DFT results

- perovskite PbTiO3, (110) film at 0% biaxial strain, space group P1, pseudocubic axes a ≤ b: PBEsol on r²SCAN+rVV10 geometries (remark: this method missed its lab check) optical dielectric constant along the a axis 7.55, electronic dielectric constant ε$_{∞}$ along b 6.96, ε$_{∞}$ (E ∥ c) 7.31